conversion of surface-bound cyclo[CCH2CH2CHCCH2CHCH] to cyclo[CCH2CHCHCCH2CHCH] by O adatoms, with OH* as co-product, on Rh(100) was studied in r2SCAN+rVV10//rev-vdW-DF2 (remark: not checked against measurements), where its energy change of the surface reaction, each species adsorbed on its own equals -0.23 eV. Ce on Ge's site in diamond-cubic Ge was studied in r2SCAN with HSE06 band edges (remark: an unsure finite-size correction; spin-orbit coupling matters here, and is left out; less sure for a partly filled d or f shell; not converged with the cell's size; this method missed its lab check), where its charge-state transition level (-1/+1) referenced to the VBM equals 0.17 eV and its charge-state transition level (-1/+1) under the CBM equals 0.59 eV. amorphous tin zinc oxide (Sn:Zn = 1:2 in atomic ratio) with interstitial hydrogen was studied in HSE06 (remark: a learned potential made the glass; not checked against measurements; some of its traps are shallow in r2SCAN, and may ionise in a larger cell), where its inter-site SD of the energy change on going from the hydride to a hydroxyl beside two trapped electrons at net charge -1 equals 0.33 eV. Within HSE06 on r2SCAN geometries, an In atom (neighbours O at 2.02, 2.05, 2.12 and 2.15 Å; nearest metal Zn at 3.14 Å; 3.97 Å from the defect) at an O vacancy with one H 2.2 Å away (charge 0; as H on metal; the missing O was bonded to 2 Ga and 1 Zn; the metals nearest to the vacant site are Ga at 1.9 Å, Zn at 2.5 Å, Ga at 2.7 Å, Zn at 3.1 Å and Zn at 3.2 Å) in amorphous In-Ga-Zn oxide (In:Ga:Zn = 1:1:2) (remark: a learned potential made the glass; this form is never the stable one in HSE06) is found to have a s contribution to the local spin moment in the PAW sphere of 0.002 electrons, a p-electron spin moment of the atom within its PAW sphere of 0.001 electrons and a spin-up minus spin-down d occupation in the atom's PAW sphere of 0.000 electrons. An In atom (bonded to 6 O; 3.83 Å from the defect) at interstitial H (charge -1; as H on metal; nearest metals Zn at 1.6 Å, Zn at 1.6 Å, In at 2.9 Å, In at 2.9 Å and In at 3.2 Å) in a-InZnO (In:Zn = 1:1) was studied in HSE06 on r2SCAN geometries (remark: such values missed their lab check, which had only other elements; a learned potential made the glass; usually not the lowest form at this charge; includes a lasting rearrangement of the glass), where its indium-115 quadrupolar coupling C_Q equals 310 MHz. The etch step (*Si)SiF3 + Cl(g) → *Si• + SiClF3(g) (Cl• breaking the last Si-Si back bond; once the site has reacted with 2 F2) on Si(111) with one F bonded to every outermost Si atom (1.15 nm² supercell) was studied in HSE06-D3(BJ)//r2SCAN+rVV10 (remark: this method missed its lab check on barriers; an adsorbed atom starts beneath the surface; its electronic state is in doubt; semilocal DFT tends to lower or remove radicals' barriers), where its barrier height measured from the adsorbed state equals 0.35 eV, its transition-state energy relative to the adsorbed products equals 3.47 eV and its Ea,overall (largest rise from any state to a later one, incl. desorption) equals 0.38 eV. A C atom (in C4F3; bonded to F and C, and to O of the surface; C-F 1.33 Å, C-C 1.46 Å, C-surface O 1.21 Å) of reacted hexafluorobutadiene (split into 3 × F (on La) and C4F3 (on La and O)) on adsorbate-free hexagonal La2O3(0001) (θ = 0.83 nm⁻²) was studied in PBEsol ΔSCF on r2SCAN+rVV10 geometries (remark: not checked against measurements; other products may be lower; a little less sure, as it converged slowly), where its C 1s BE shift (reference: C attached to C and 2 F in C4F6 vapor) equals -1.93 eV. Within TASK on r2SCAN geometries, In-doped ZnTe (F-43m, 5.6×10²⁰ cm⁻³, 3.12% of Zn sites substituted) (without spin-orbit coupling, r2SCAN+rVV10 cell size and shape kept as before doping, periodically spaced neutral dopants) (remark: not checked against measurements) is found to have a magnetic moment per dopant atom of 1 μB, an atom-resolved magnetic moment M(In) of 0.18 μB and a spin moment on the atoms adjacent to In of 0.42 μB. one Cs atom on a free-standing trigonal-prismatic (1H) MoTe2 monolayer missing one Te atom from its upper face (deposited from above, final relaxed position, 62 atoms in the periodic sheet) was studied in r2SCAN+rVV10, where its HOMO level, with the atom-side vacuum level as zero equals -4.06 eV and its lowest unoccupied level relative to vacuum on the atom side equals -3.38 eV. the reaction Al(CH3CH(CH2)CH3)3Cl* → Al(CH3CH(CH2)CH3)2Cl* + CH3CH(CH2)CH3* on Al-terminated D023-ZrAl3(110) was studied in rev-vdW-DF2 (remark: this method missed its lab check; the barrier may be too low, as DFT didn't follow the whole path), where its activation energy from the adsorbed reactant equals 0.41 eV. Within TASK on r2SCAN geometries, ZnSe (F-43m) with P on 6.25% of the Se sites (1.4×10²¹ cm⁻³) (periodic array of neutral dopants, at the undoped r2SCAN lattice, no spin-orbit coupling) (remark: the same calculation in HSE06 missed its lab check; the mass is rough, as the band is strongly mixed) is found to have an optical m* for p-type carriers of 0.704 m_e and an unscreened free-carrier plasma energy of 1.64 eV. The etch step (*O)SiF3 + H2O(g) → *OH + SiF3(OH)(g) (H2O breaking the last Si-O back bond; once the site has reacted with 2 HF) on amorphous SiO2 with 1.4 free OH per nm² (at the Si that starts bonded to F at 1.56, F at 1.57, F at 1.58 and O at 1.59 Å, whose 1.59 Å bond breaks, 1.45 nm² cell) was studied in rev-vdW-DF2//r2SCAN+rVV10 (remark: not checked against measurements; one patch of a glass that a learned potential made; one site of one small amorphous model; the surface is metastable, as it has a lower form), where its E_ads of the reactant (negative if bound) equals -0.54 eV, its energy of the separated products relative to the separated reactants equals 0.25 eV, its E(separated products) − E(separated reactants) at the best site found equals 0.18 eV, its ΔE (separated reactants → adsorbed products) equals -0.51 eV and its desorption energy of the gas-phase product equals 0.76 eV. the Cl dopant at the O site of amorphous Ga-Zn-O with cation ratio Ga:Zn = 1:5 (on a fourfold-coordinated O site with Zn neighbors at 1.82, 2.05, 2.12 and 2.18 Å in the defect-free host) was studied in HISS (remark: a learned potential made the glass; not checked against measurements; one site in one model; includes a lasting rearrangement of the glass), where its Fermi level, counted upwards from the conduction band minimum, at which the ion takes two electrons and parts into a neutral O vacancy and a distant ion (charge +1) equals 0.20 eV. an adsorbed I atom on the mixed Al–Rh termination of RhAl(110) in the presence of preadsorbed P (7.9 atoms nm⁻²) (supercell area of 1.01 nm²) was studied in rev-vdW-DF2 (remark: the layer has a lower arrangement that the search missed; the search may have missed a lower arrangement of the layer), where its sum of net atomic Bader charges over the adsorbate equals -0.58 e, its adsorption-induced work function change equals 0.29 eV and its highest-frequency harmonic mode of the adsorbate equals 106 cm^-1. the reaction SiF2I2* → SiF2I* + I* on CoSi2(110) was studied in non-spin-polarized r2SCAN+rVV10//rev-vdW-DF2 (remark: the same calculation in rev-vdW-DF2 missed its lab check; these minima needn't be the lowest), where its forward barrier height from the neighbouring reactant-side minimum to the transition state equals 0.147 eV and its reverse Ea from the product-side minimum next to the TS equals 1.223 eV. Within RPBE + transition-state theory with a kT/h prefactor, an O vacancy near the a-Al2O3/ZnO(11-20) interface (2.3 Å into the ZnO from interface 1, total charge 0, reaction: the O vacancy + H2 → 2 H on its cations) (remark: one path at one site in one model; more than one step, with one saddle converged; not checked against measurements) is found to have a decadic logarithm of the forward rate constant in 1/s, corrected for zero-point energy, at 125 °C of 10.1, a decadic logarithm of the forward rate constant in 1/s, corrected for zero-point energy, at 400 °C of 11.5, a log10 of the ZPE-corrected reverse rate constant in s⁻¹ at 125 °C of -1.5 and a log10 of the ZPE-corrected reverse rate constant in s⁻¹ at 400 °C of 4.6. A Ga atom (bonded to 4 O; 2.40 Å from the defect) at interstitial H (charge -1; as a hydroxyl; nearest metals Ga at 2.4 Å, Ga at 2.6 Å, Ga at 2.6 Å, In at 2.7 Å and In at 3.4 Å) in a-InGaO (In:Ga = 1:1) was studied in HSE06 on r2SCAN geometries (remark: such values missed their lab check; a learned potential made the glass; metals trap two of the electrons, and in HSE06 such forms are almost never as stable as charge +1), where its ⁷¹Ga QCC (C_Q) equals 12.8 MHz. The point defect Pd_i in ordered AlSb0.125As0.875 (F-43m, no. 216) (chemically ordered alloy) was studied in r2SCAN with HSE06 band edges (remark: a lower state may be missing; less sure for a partly filled d or f shell), where its charge-state transition level (0/+1) referenced to the VBM equals 0.30 eV and its charge-state transition level (0/+1) under the CBM equals 1.35 eV. Within RPBE, Ag diffusion along the Σ17 (410)[001] symmetric tilt grain boundary in fcc Cu (remark: the same calculation in r2SCAN missed its lab check) is found to have an Ag_Cu–V_Cu pair migration barrier along [001] of 1.01 eV and an Ag_Cu–V_Cu pair migration barrier along [1-40] of 1.42 eV. a single interstitial Mo atom in a-CaMgSi2O6 (in charge state +3, mean value across supercells) was studied in PBEsol on r2SCAN geometries (remark: not checked against measurements; a learned potential made the glass; a lower path may be missing), where its overall barrier to travel 10 Å from the most stable position equals 3.99 eV. Within r2SCAN ΔSCF on r2SCAN+rVV10 geometries, an O atom (in C3NiO3; bonded to C; one of 3 alike) of the adsorbed product of the step Ni(CO)4 → Ni(CO)3* + CO* on bare Al(111) surface (θ = 0.91 nm⁻²) (remark: not checked against measurements; the product may have lower forms) is found to have an O 1s binding energy shift relative to O bonded to C in gas-phase Ni(CO)4 (work function of the adsorbate-free surface added) of -3.27 eV, an O 1s BE shift, initial-state part (adsorbate-free surface WF added, reference: O bonded to C in gas-phase Ni(CO)4) of -0.35 eV and an O 1s BE shift due to final-state effects, referenced to O bound to C in Ni(CO)4 vapor (WF of the adsorbate-free surface added to the BE) of -2.92 eV. Within LAK ΔSCF on r2SCAN geometries, a Zn atom (with a share of the trapped electrons; neighbours O at 1.95, 2.00 and 2.15 Å; nearest metal In at 2.72 Å; 1.75 Å from the defect) at an O vacancy (charge 0; the missing O was bonded to 2 In and 2 Zn; nearest metals In at 1.5 Å, Zn at 1.8 Å, Zn at 2.2 Å, Ga at 3.0 Å and In at 3.1 Å) in amorphous InGaZnO_x (In/Ga/Zn molar ratio 1/1/4) (remark: not checked against measurements; a learned potential made the glass) is found to have a zinc 2p core-level binding energy minus its mean value in the film without defects of 0.22 eV. Within r²SCAN, Hf solute at the (11-22)[1-100] symmetrical tilt grain boundary in hcp Ru (Ru substitutional site, 2.3 Å off the boundary plane, 1 solute/0.95 nm²) (remark: this method missed its lab check) is found to have an impurity segregation energy with respect to the substitutional position in bulk Ru (negative = attractive) of -0.16 eV. Within r2SCAN+rVV10//rev-vdW-DF2, CCO* → CO* + C* on O-precovered Mo(321) (18.9 O/nm²) (supercell area of 1.11 nm²) (remark: the same calculation in rev-vdW-DF2 missed its lab check on clean surfaces' barriers; the layer has a lower arrangement that the search missed; the surface itself rearranges; counts from the reactant's rearranged layer; may include a further rebuilding of the surface) is found to have an ETS(covered) − ETS(clean), both relative to the gas phase of 4.28 eV.